## Cd3SeTe2 (I-4m2), (100) surface, 6.8 Å film
HSE06@PBE results
ionization potential: 5.71 eV

## trigonal TiTaNb2N4 (P3m1, No. 156)
optB88-vdW results
near-Fermi-level density of states (DOS, window half-width ≈ 0.4 eV): 0.382 states/eV per atom

## orthorhombic Li2GaInO4 (C2221, No. 20)
PBE+D3(BJ) results
reciprocal of the direction-averaged inverse hole effective mass: 1.364 mₑ

## CoNi2Si6 (P-3m1), (10-10) surface, 9.8 Å film
vdW-DF results
remark: doubtful: it includes the strain energy of another functional's geometry
surface formation energy: 1.30 J/m2

## orthorhombic FeCo2(001) (Cmcm, No. 63), 4.1 Å thin film
vdW-DF-cx results
near-Fermi-level density of states (DOS, window half-width ≈ 0.2 eV): 1.168 states/eV per atom
spin polarization near the Fermi level: -64.81 %
max. atomic spin moment ms: 2.714 μ_B

## tetragonal TaNbAs2O10 (P4mm, No. 99)
LDA results
remark: doubtful: the cell and its end members may not have kept one structure
mixing energy relative to NbAsO5 and TaAsO5 in the P4/nmm structure: 0.207 meV/atom

## monoclinic ZnTiAs2S8 (C2, No. 5), substitutional P impurity at the S site (site 1 of 4), 6.25% P doping
SCAN results
calculated maximum gap around the Fermi energy: 1.187 eV
calculated gap between the highest occupied and lowest unoccupied levels: 0.000 eV

## tetragonal SrLaCuO4 (I4mm, No. 107), substitutional N impurity at the O site (next to 1 Cu and 1 La), 25% N doping
GGA-PBEsol results
a-axis length: 3.848 angstrom
c lattice constant: 12.23 angstrom
average distance from the impurity site to the 2 nearest atoms: 2.150 angstrom
per-atom volume change ΔV/V0: 0.311 %

## tetragonal ordered Hf0.5Ti0.5N(110) (P4/mmm, No. 123), 4.3 Å thin film
GGA-PBE results
work function: 2.49 eV

## monoclinic SrSiN2(010) (P21/c, No. 14), 3.6 Å thin film
GGA-PBE results
electron affinity (EA): 1.70 eV

## tetragonal BaNiS2(100) (P4/nmm, No. 129), 6.6 Å thin film
GGA-PBE results
surface formation energy: 0.62 J/m2

## trigonal InAs (P3m1, No. 156)
GGA-PBE results
a-axis length: 4.356 angstrom
c lattice constant: 7.158 angstrom

## hexagonal Ti6BGaSi (P-6, No. 174)
r²SCAN results
formation energy per atom: -0.60 eV/atom

## monoclinic Sn3S2Se4 (C2/m, No. 12), freestanding sheet, 1-layer slab
r2SCAN+D3(BJ) results
formation energy per atom: -0.42 eV/atom

## MnP-type NiSi(100), 5.1 Å thin film
GGA-PBEsol results
surface formation energy: 2.40 J/m2

## rhombohedral Bi3Se4 (R-3m, No. 166)
PBE+D3(BJ) results
a-axis length: 4.324 angstrom
c lattice constant: 36.73 angstrom
density ρ: 7.897 g/cc
average distance from each atom to its closest neighbor: 2.913 angstrom
average spacing between adjacent layers: 12.24 angstrom
experiment: a = 4.29, c = 41.1 Å

## monoclinic HfSnGeSi3N8 (Pm, No. 6)
PET-OMAD-S (machine-learned potential) results
cell volume per atom: 12.6 Å^3/atom

## AlBr3 (C2/m), sheet, 1 layer
PBEsol+D3(BJ) results
electron affinity (EA): 2.67 eV

## rhombohedral Au2InSnBi2 (R3m, No. 160)
SevenNet-0 (machine-learned potential) results
remark: without LO-TO splitting
highest-frequency Γ mode without LO–TO splitting: 93 cm-1

## monoclinic ordered Mg0.4Zn0.6O (Cm, No. 8)
GGA-PBEsol results
a-axis length: 10.67 angstrom
lattice parameter b: 3.238 angstrom
c lattice constant: 7.896 angstrom
density ρ: 4.550 g/cc
average distance from each atom to its closest neighbor: 1.969 angstrom
β (conventional cell): 119.7 deg

## monoclinic ordered Si1.5Ge1.5N4 (Pm, No. 6)
HSE results
calculated E_gap: 4.83 eV

## orthorhombic IrPdSi2 (Pmm2, No. 25), substitutional Ga impurity at the Si site (site 4 of 6), 8.33% Ga doping
r²SCAN results
a-axis length: 2.977 angstrom
lattice parameter b: 3.638 angstrom
c lattice constant: 15.39 angstrom
average distance from the impurity site to the 12 nearest atoms: 2.727 angstrom
per-atom volume change ΔV/V0: 0.398 %

## monoclinic Zn2Ge2As3P (C2, No. 5)
SevenNet-l3i5 (machine-learned potential) results
isotropic aggregate VS: 2.236 km s⁻¹
elastic-constant Debye temperature TD: 263.8 K

## cubic ordered Al0.75Ga0.25As (Pm-3m, No. 221)
PET-MAD-S 1.6 (machine-learned potential) results
cell volume per atom: 18.4 Å^3/atom

## rhombohedral ordered PbS0.8Te0.2(11-20) (R-3m, No. 166), 8.6 Å thin film
HSE03 results
electron affinity (EA): 3.27 eV

## Cd3MgS2Se2 (Cmm2), neutral Cd vacancy (site 2 of 2), 32-atom cell
GGA-PBEsol results
remark: doubtful: the moment doesn't fit the electron count, so bands are partly filled on this k-mesh
calculated maximum gap around the Fermi energy: 1.191 eV
calculated gap between the highest occupied and lowest unoccupied levels: 0.000 eV

## trigonal NaSbTe2(11-20) (P3m1, No. 156), 13.0 Å thin film
HSE06@PBE results
remark: doubtful: the cells may differ in a second way, such as a distortion that only some of them made, so their differences needn't come from the stated change
ionization potential: 5.35 eV

## monoclinic RuCoNi (P21/m, No. 11)
GGA-PBE results
near-Fermi-level density of states (DOS, window half-width ≈ 0.2 eV): 1.443 states/eV per atom
spin polarization near the Fermi level: -16.63 %
max. atomic spin moment ms: 1.071 μ_B

## orthorhombic WMoGe2Si2(010) (Amm2, No. 38), 9.3 Å thin film
GGA-PBE results
surface formation energy: 1.87 J/m2

## trigonal ordered In0.25Al0.75N(11-20) (P3m1, No. 156), 4.8 Å thin film
HSE06@PBE results
calculated E_gap: 2.27 eV

## RbO3I (R3m)
r²SCAN results
ω_max(Γ) of the simulation cell: 794.3 cm-1

## rhombohedral ZnSnN2(11-20) (R3m, No. 160), 5.1 Å thin film
GGA-PBE results
electron affinity (EA): 4.99 eV